Simulation summary

| Compound | Space group | Method | Result |
|---|---|---|---|
| Cu2CN2 | I4/mmm | vdW-DF-cx | enthalpy of formation 0.35 eV atom⁻¹ |
| NiMo | P-6m2 | EAM (force field) | volume per atom 14.3 A^3/atom |